At the SevenNet-l3i5 (machine-learned potential) level, Cu3Ru2 (I4/mmm) shows a c11 of 242.0 GPa, a c12 of 177.8 GPa, a c13 of 165.1 GPa, a c33 of 213.3 GPa and a c44 of 60.69 GPa.
At the PBEsol level, AgNO4Zn (I-4) (remark: doubtful: the cell is unstable against strain in DFT) shows a c11 of 130.9 GPa, a c12 of 123.9 GPa, a c13 of 85.79 GPa, a c33 of 70.24 GPa and a c44 of -6.45 GPa.
At the SevenNet-l3i5+D3(BJ) (machine-learned potential) level, HfPRh (F-43m) shows a c11 of 135.7 GPa, a c12 of 146.2 GPa and a c44 of 31.60 GPa.
At the PET-MAD-S 1.6 (machine-learned potential) level, Ca2HP (P-3m1) (remark: doubtful: the cell is unstable against strain in DFT) shows a c11 of 74.27 GPa, a c12 of 13.17 GPa, a c13 of -1.17 GPa, a c33 of 71.47 GPa and a c44 of 0.92 GPa.